hexagonal Ag3Zn3In (0001) (space group P63/m), 9.3 Å thick film; DFT (PBEsol); work function: 4.54 eV
Zr2NbIn (space group P4/mmm), (110) surface, 12.4 Å film; HSE12s+SOC; work function: 4.29 eV
tetragonal TaNbMoMn (110) (space group P4mm), 8.8 Å thick film; HISS (remark: doubtful: the cells may be in different spin or electronic states, so their differences needn't come from the stated change); work function: 4.70 eV
tetragonal CaRh2Si2 (100) (space group I4/mmm), 8.1 Å thick film; r2SCAN+SOC; work function: 4.16 eV